DFT results

| compound | case | functional | remark | Ga 1s BE shift (initial state only) vs. mean Ga BE of the defect-free film [eV] | initial-state Ga 1s core-level binding energy shift relative to the same atom in the defect-free structure [eV] |
|---|---|---|---|---|---|
| a-InGaZnO4 (low density, 4.75 g/cc) | Ga atom (bonded to 4 O; 3.21 Å from the defect) at an O vacancy holding two H (charge +2; as one H on metal and a hydroxyl; the missing O was bonded to 2 In and 1 Ga; nearest metals Ga at 1.7 Å, In at 2.0 Å, In at 2.3 Å, In at 3.6 Å and Zn at 4.6 Å) | r²SCAN | not checked against measurements; a learned potential made the glass; without the cell's charged background, about 0.2 eV higher per unit of positive charge; with the core hole its sign may differ | -0.16 | 0.13 |